WC predicts that neutral hydrogen at an interstitial site (H_i) in Au-Cu compound AuCu (space group P-6m2) (36-atom cell) has a density of states within about 0.4 eV of the Fermi level of 0.253 states/eV per atom. MACE-MPA-0 (machine-learned potential) gives a neutral magnesium vacancy (VMg) in normal spinel MgAl2O4 (28-atom cell, from the pure elements) a formation energy of 8.74 eV.